Zn4AlSbTe4 (R3m) was studied in an independent-particle absorption spectrum (r2SCAN, shifted to HSE06+D3's gap), where its calculated absorption onset offset E_onset − Eg equals 0.24 eV.

Within HSE06, LaAlTeO₆ (P312) (temperature: 300) is found to have a phonon thermal conductivity along c at 300 K from Boltzmann transport calculations with the HSE06 hybrid functional of 7.39 W m-1 K-1.

MgAl₂Si₄C₆ (P3̄m1) was studied in r2SCAN, where its clamped-ion permittivity ε∞ computed with the r2SCAN functional equals 6.92.

Within r2SCAN, Ba₂OsIr₃B₄ (P4̄m2) is found to have a ρ_calc of 10.05 g/cm^3, an E_hull (compound itself excluded from the hull) of 2 meV per atom, a cohesive energy (E_coh) of 6.35 eV atom⁻¹ and a N(EF) of 0.31 per eV per atom.

Within r2SCAN+rVV10, Ge₄S₅ (Immm) is found to have a Drude plasma frequency for E ∥ a of 3.87 eV, an unscreened plasma frequency along b of 4.07 eV, a plasma frequency ωp along c of 3.22 eV and an ωp (maximum over directions) of 4.07 eV.

Within the Boltzmann equation for a metal (on r2SCAN's electron-phonon coupling, with PBEsol's spin-orbit correction), Ta₂CAs (P6₃/mmc) is found to have a r2SCAN electron mean free path at 300 K, including any spin-orbit correction of 7.6 nm, a phonon-limited electrical resistivity at 300 K (r2SCAN, including any spin-orbit correction) of 18.12 uOhm cm, a ρ(300 K) for 8 nm × 8 nm wire (r2SCAN, SOC-corrected where applicable) of 27.1 uOhm cm, an electron Drude lifetime τD at T = 300 K from r2SCAN, with spin–orbit correction if any of 9.7 fs, a ratio of worst-direction to best-direction resistivity in r2SCAN, after any SOC correction of 1.27 and a phonon-limited resistivity at 300 K along the most conductive direction (r2SCAN, with any spin-orbit correction) of 15.58 uOhm cm.

Within r2SCAN, Li₂PtH₂ (I4/mmm) is found to have a ρ_calc of 7.12 g/cm^3, an E_hull (compound itself excluded from the hull) of -29 meV per atom, a cohesive energy (E_coh) of 3.25 eV atom⁻¹ and a N(EF) of 0.09 per eV per atom.

Within HSE06, BeB₂CN₄ (Pmn2₁) (temperature: 900) is found to have a phonon thermal conductivity in the direction of highest conductivity at 900 K from HSE06 Boltzmann transport calculations of 115.49 W m-1 K-1, a directionally averaged lattice thermal conductivity κL of the isotopically pure crystal at 900 K from the HSE06 phonon BTE of 111.82 W m-1 K-1, a four-phonon scattering rate normalized to the total rate for heat-carrying phonons at 900 K (BTE at the HSE06 level) of 8.5 %, a thermal-conductivity-weighted median phonon mean free path at 900 K from HSE06 BTE calculations of 31.5 nm, a κ_lat (a axis, 900 K, HSE06 BTE) of 92.53 W m-1 K-1 and a lattice thermal conductivity along the b axis at 900 K from the Boltzmann transport equation with HSE06 of 107.02 W m-1 K-1.